- quartz (silica) (space group P3221), point defect Au(Si), net spin 0 μB at charge -1 and 1 μB at charge -2: DD-r2SCAN (-1/-2) defect level above the top of the valence band 7.66 eV, (-1/-2) defect level below the bottom of the conduction band 2.92 eV